formula	symmetry	system	functional	remark	result
monoclinic ordered W₀.₂₅Mo₀.₇₅S₁.₂₅Se₀.₇₅	No. 6	-	LDA	-	harmonic mean of the directional hole effective masses 0.869 m₀
tetragonal Al6 Mo1 Nb1	No. 123	neutral Al vacancy defect (Vac_Al) (next to 8 Al and 4 Nb), 32-site supercell	PBE	doubtful	density of states N(E) averaged over approximately EF ± 0.4 eV 0.311 states/eV per atom